First-principles data

Lu3ScSb4 (Pm-3m, No. 221), uniaxially strained by -3% along [111] by r2SCAN meta-GGA => lattice constant a 6.013 Å, density 8.079 g/cm³, mean distance to the nearest neighbour 3.007 Å, shortest distance from Sc to its first shell of neighbours 3.007 Å, longest distance from Sc to its first shell of neighbours 3.007 Å, mean transverse strain 1.015 %
CdAuF5 (P-1, No. 2), with the lattice vectors of CaAuF5 by DFT (PBEsol) (remark: doubtful) => Poisson's ratio (Hill average) 0.234
Pt8Cu3AgGa4 (Immm, No. 71), at 2.5 gigapascals by r2SCAN meta-GGA => theoretical band gap 0.00 eV
GaAl5P5As (P3m1, No. 156), -1.2% (0001) biaxial strain by HSE06 hybrid DFT => strain normal to the (0001) plane 0.644 %
CaOF (C2/m) by HSE06 hybrid DFT => electron effective mass 0.97 electron masses
LuGaSn2 (P4/nmm) by r2SCAN meta-GGA => density 8.769 g/cm³, mean distance to the nearest neighbour 3.026 Å, lattice constant a 4.389 Å, lattice constant c 9.478 Å, mean distance from the Ga site to its 12 nearest neighbours 3.086 Å
Nb7Ru (Im-3m, No. 229) by HISS => volume 17.1 Å³ per atom
In5Al3P4Sb4 (R3m, No. 160) by BEEF-vdW => volume 29.3 Å³ per atom
Cs3Cl2Br (P-6m2), +1.6% uniaxial strain along [0001], other dimensions held by DFT (PBEsol) => lowest optical phonon at the zone centre (negative if imaginary) 33.04 cm⁻¹, mean electronic relative permittivity 2.561, long-wavelength refractive index (mean over directions) 1.600, birefringence (extraordinary less ordinary index) 0.038
MoS2 (Pa-3, No. 205), at 2 gigapascals by HSE06 hybrid DFT (remark: doubtful: it includes the strain energy of another functional's geometry) => enthalpy relative to the octahedral (1T) structure 116.9 meV/atom
PdGa2F5 (P4/mmm) by OFR2 => theoretical band gap 0.00 eV
Hg2GeTe4 (I-4, No. 82), -2% (100) biaxial strain by DFT (PBEsol) => energy relative to the unstrained cell 3.364 meV/atom, mean in-plane stress, positive in tension -0.859 GPa
Hf2Zn3Si (Fmmm) by r2SCAN meta-GGA => theoretical band gap 0.00 eV
Ni2SiS4 (Fd-3m) by DFT (PBEsol) => formation energy -0.41 eV per atom
HfTi2Zn3 (P4/mmm, No. 123) by SOGGA11 (remark: without LO-TO splitting) => highest zone-center phonon 226 cm⁻¹
CuAs3O8 (C2/m) by MACE-MPA-0 (machine-learned potential) => lowest optical phonon at the zone centre (negative if imaginary) 50.79 cm⁻¹